Computed values

GaAs in F-43m, Zn on Ga's site at the As core of the Lomer edge dislocation, Burgers vector 1/2⟨110⟩, line along ⟨110⟩, glide plane (001), core structure: 5/7 ring, one defect per 16.0 Å of line
functional: r2SCAN meta-GGA
remark: the crystal between the cell's cores is strongly sheared
distance from Zn to its nearest atom (in the bulk, charge -1): 2.43 Å
Löwdin charge of Zn (in the bulk, charge -1): 1.26 e